Calculated properties

We ran r²SCAN+U+rVV10 on KCuVCl6 [C2] and found that its net magnetization is 0.051 T.

When Ga2Mg8Zn [#71] is calculated with r2SCAN, the ω_p is 5.17 eV, the rms band velocity at the Fermi level is 8.06 ×10⁵ m/s, the ρ_0λ product is 15.8 ×10⁻¹⁶ Ω m², the plasma frequency along the direction where it is lowest is 5.08 eV, the largest intraband plasma frequency is 5.25 eV and the ρ × λ (best axis) is 15.2 ×10⁻¹⁶ Ω m².

We ran r²SCAN+rVV10 on Sr4Ag3Bi8 [P-4m2] and found that its N(E_F) with SOC is 0.57 per eV per atom.

When Ti3V2Zn [#123] is calculated with r2SCAN (remark: metallic, and in good metals electrons carry most of the heat), the ratio of bulk to shear moduli (K/G) is 2.02, the speed of longitudinal sound waves is 6.10 km/s, the transverse sound velocity is 3.33 km/s, the mean acoustic wave velocity is 3.72 km/s, the Debye temp. is 440 K and the amorphous limit of the lattice thermal conductivity is 1.1 W/(m K).

We ran r2SCAN on A15 Nb3Si [Pm-3n] and found that its imaginary part of the interband dielectric function at 3 eV is 21 and its imaginary part of the interband dielectric function at 5 eV is 12.

We ran r²SCAN+U+rVV10 on CuH10As4O16 [P-1] and found that its occupation n_4p per As atom is 1.2, its centre of gravity of the occupied As 4p states with respect to the top of the valence band is -5.26 eV, its occupation n_2p per O atom is 5.0 and its centre of gravity of the occupied O 2p states with respect to the top of the valence band is -2.96 eV.

When B2Co5HfSc2 [#127] is calculated with r2SCAN, the net magnetization is 0.028 T and the spin polarization of the density of states at the Fermi level is 5 %.

We ran HSE06 on CoO8Pt3 [#166] and found that its largest absolute integrated magnetization in any Co atomic sphere is 1.14 Bohr magnetons.

We ran r2SCAN on AlRuW [#63] and found that its absorption cross section per unit volume of a small sphere in water from 400 to 700 nm is 9.1 μm²/μm³ and its absorption cross section per unit volume of a small sphere in water from 700 to 1350 nm is 5.2 μm²/μm³.

We ran r2SCAN on HoO4Rb2Tb [#10] and found that its formation enthalpy is -2.97 eV/atom.

We ran r²SCAN+rVV10 on KTl5Br6 [C2/m] and found that its band gap pressure coefficient is -149 meV/GPa, its computed V(dE_g/dV) is 3.16 eV, its computed derivative of the smallest direct gap with respect to ln V is 2.96 eV and its bulk modulus of elasticity is 21.2 GPa.

When CuGa5Y2 [#107] is calculated with r2SCAN, the average Bader volume of Y is 15.8 Å3, the average Bader volume of Cu is 18.1 Å3 and the average Bader volume of Ga is 20.6 Å3.

When MnPaNSe2 [P4/nmm] is calculated with r2SCAN, the formation enthalpy is -1.56 eV/atom.

When Se6Tl3U2V [#12] is calculated with r²SCAN+rVV10, the local magnetic moment on U is 2.38 Bohr magnetons and the local magnetic moment on V is 2.47 Bohr magnetons.

When AlMo4Ti [#12] is calculated with r2SCAN, the bulk modulus B_0 is 195 GPa.

We ran r2SCAN on lithium perchlorate (LiClO4) [#62] and found that its occupation n_3p per Cl atom is 1.4, its centre of gravity of the occupied Cl 3p states with respect to the top of the valence band is -7.41 eV, its occupation n_2p per O atom is 4.7 and its centre of gravity of the occupied O 2p states with respect to the top of the valence band is -2.83 eV.

When BiF8KSr2 [#139] is calculated with r2SCAN, the occupation n_2p per F atom is 5.7 and the centre of gravity of the occupied F 2p states with respect to the top of the valence band is -2.05 eV.

When FeNiPd4 [#65] is calculated with r2SCAN, the bulk modulus B_0 is 185 GPa.

When ordered KSbSe1.5S0.5 [#1] is calculated with r²SCAN+rVV10, the ratio of bulk to shear moduli (K/G) is 2.36, the speed of longitudinal sound waves is 2.77 km/s, the transverse sound velocity is 1.44 km/s, the mean acoustic wave velocity is 1.61 km/s, the Debye temp. is 152 K and the amorphous limit of the lattice thermal conductivity is 0.32 W/(m K).

When AgBaF6Mg [#12] is calculated with r2SCAN, the avg. Bader charge (Ag) is 1.26 e, the avg. Bader charge (Ba) is 1.74 e, the avg. Bader charge (Mg) is 1.79 e and the avg. Bader charge (F) is -0.80 e.

We ran r2SCAN on Sr2Zn3Sn [Fmmm] and found that its reflectance at a wavelength of 450 nm is 32 %, its reflectance at a wavelength of 550 nm is 59 %, its reflectance at a wavelength of 633 nm is 66 % and its reflectance at a wavelength of 650 nm is 66 %.

When Ca4YTe5 [I4/mmm] is calculated with r²SCAN+rVV10, the reflectance at a wavelength of 450 nm is 25 %, the reflectance at a wavelength of 550 nm is 18 %, the reflectance at a wavelength of 633 nm is 15 % and the reflectance at a wavelength of 650 nm is 14 %.

When AuMnZn [#189] is calculated with r2SCAN, the local magnetic moment on Mn is 4.10 Bohr magnetons and the local magnetic moment on Zn is -0.07 Bohr magnetons.

When AgMg5Rh4 [#123] is calculated with r2SCAN, the ρλ along the worst axis is 16.5 ×10⁻¹⁶ Ω m².